r²SCAN+SOC gives the (010) surface plane of monoclinic Ga4Ca (C2/m) (t_film = 6.1 Å) (remark: doubtful) an electron work function of 3.80 eV.
r²SCAN+D3(BJ)-ATM gives the (11-20) surface of PtCu3 (R-3m) (6.6 Å film) an electron work function of 4.58 eV.
optB88-vdW gives the (100) surface plane of tetragonal InCaN (P4/nmm) (t_film = 10.9 Å) an electron work function of 3.26 eV.
HSE gives the (010) surface plane of orthorhombic In2AgNi (Imm2) (t_film = 10.8 Å) (remark: doubtful) an electron work function of 4.17 eV.